Calculated properties

With MACE-MPA-0 (machine-learned potential), we obtain for a platinum-for-gold substitution (PtAu) in A15 Nb3Au (1-in-8 replacement) a substitution energy of -1.38 eV. With MACE-MPA-0+D3(BJ) (machine-learned potential), we obtain for a cobalt-for-iron substitution (CoFe) in marcasite-type FeSe2 in Pnnm, No. 58 (1-in-8 replacement) a substitution energy of 0.17 eV. Calculations on Ta substituting for W in tetragonal WO3 in P4/ncc (1 in 8) with AM05 yield a substitution energy of -0.64 eV. Calculations on a barium-for-strontium substitution (BaSr) in cubic SrF2 in Fm-3m, No. 225 (1-in-8 replacement) with PBEsol yield a substitution energy of 0.48 eV. With MACE-MPA-0 (machine-learned potential), we obtain for a zinc-for-platinum substitution (ZnPt) in La3GdPt4Bi4 in P-43m, No. 215 (1-in-8 replacement) a substitution energy of 1.69 eV. Calculations on an iodine-for-sulfur substitution (IS) in Pb3S2Se in I4/mmm, No. 139 (1-in-10 replacement) with PBEsol yield a substitution energy of 0.44 eV. With r2SCAN, we obtain for Co substituting for Ru in RuB2 in Pmmn (1 in 8) a substitution energy of 1.08 eV. With PBEsol, we obtain for a carbon-for-nitrogen substitution (CN) in a sheet of BN (1-in-16 replacement) a substitution energy of 4.53 eV. With SevenNet-l3i5 (machine-learned potential), we obtain for a titanium-for-tantalum substitution (TiTa) in Ta2O5 in Cmmm, No. 65 (1-in-8 replacement) a substitution energy of 1.46 eV. Calculations on a nitrogen-for-oxygen substitution (NO) in In2CO in P3m1, No. 156 (1-in-9 replacement) with r2SCAN yield a substitution energy of 2.79 eV. Calculations on a vanadium-for-titanium substitution in HfZrTi2Si8 in Cm, No. 8 (1-in-4 replacement) with r2SCAN yield a substitution energy of 1.06 eV. With PBE, we obtain for a bismuth-for-tin substitution (BiSn) in SnSi2Ge3 in P3m1, No. 156 (1-in-4 replacement) (remark: doubtful: it includes the strain energy of another functional's geometry) a substitution energy of 0.80 eV. Calculations on an indium-for-magnesium substitution (InMg) in MgCu2 in R-3m, No. 166 (-1.5% biaxial strain in the (111) plane, 1/8 doping) with PBEsol yield a substitution energy of 0.08 eV. Calculations on an iron-for-zinc substitution (FeZn) (site 2 of 2) in Mg3CdZn2O6 in P3m1, No. 156 (1-in-6 replacement) with r2SCAN (remark: doubtful) yield a substitution energy of 1.06 eV. Calculations on Na substituting for K in KHg2 in Imma (1 in 8) with optB88-vdW (remark: doubtful: it includes the strain energy of another functional's geometry) yield a substitution energy of 0.13 eV. With r2SCAN, we obtain for a platinum-for-iridium substitution (PtIr) in A15 Ti3Ir (1-in-8 replacement) (remark: doubtful: it includes the strain energy of another functional's geometry) a substitution energy of -0.30 eV.